[r2SCAN+U] W3O8 (P-1): volume = 15.6 Å³ per atom
[r2SCAN+U+rVV10] MnFeO2(OH) (P-3m1): largest atomic moment = 4.14 μB, magnetisation = 0.00 T, lead of parallel spins over the best other order = -177 meV per magnetic atom
[DFT-r2SCAN] Ge3N4 (trigermanium tetranitride) (Fddd), (100) facet: surface energy = 1.24 J/m²
[DFT-r2SCAN] MgZnBe4N4 (P-3m1): formation energy = -0.97 eV per atom
[DFT-r2SCAN] Ru2FeAl (Fm-3m): formation energy = -0.39 eV per atom
[DFT-r2SCAN] AlZr3N5 (P-6m2): volume = 13.2 Å³ per atom
[r2SCAN+rVV10] K7P3 (P2_1/m): volume = 34.4 Å³ per atom
[DFT-r2SCAN] Ag2InAlO4 (R-3m): volume = 12.3 Å³ per atom
[DFT-r2SCAN] SrZn2MoN4 (P2_13): volume = 14.2 Å³ per atom
[DFT-r2SCAN] RaMn2N2 (I4/mmm): volume = 15.3 Å³ per atom
[r2SCAN+rVV10] NaGaSn7 (R3m): magnetic moment = 0.00 μB per atom
[r2SCAN+rVV10] Cu2Te (dicopper telluride) (C2/m), non-spin-polarized: formation energy = -0.05 eV per atom; vs lab value: Cu2Te (phase not stated): formation enthalpy = -10 kcal/mol (298 K)
[DFT-r2SCAN] Bi2MgO6 (magnesium bismuthate) (P4_2/mnm): density = 7.81 g/cm³, energy above competing phases = 16 meV/atom, cohesive energy = 3.95 eV/atom
[DFT-r2SCAN] Cs3RbGeSi3 (P-43n): magnetic moment = 0.00 μB per atom
[DFT-r2SCAN] SnGe5Si (C2): density = 5.06 g/cm³, energy above competing phases = 26 meV/atom, cohesive energy = 3.88 eV/atom
[DFT-r2SCAN] B20 PtGa: bulk modulus = 192 GPa